{"compound": "hexagonal GdBrCl", "space_group": "P63mc, hexagonal", "method": "r2SCAN+rVV10", "maximum local magnetic moment [μ_B]": 7.30, "saturation magnetic polarisation J_s [T]": 0.00, "energy of the lowest non-ferromagnetic order relative to the ferromagnetic state [meV per magnetic atom]": -1}
{"compound": "orthorhombic SrZnNiO3", "space_group": "Pmmn, orthorhombic", "method": "r2SCAN+U", "maximum local magnetic moment [μ_B]": 1.62, "saturation magnetic polarisation J_s [T]": 0.00, "energy of the lowest non-ferromagnetic order relative to the ferromagnetic state [meV per magnetic atom]": -53.1}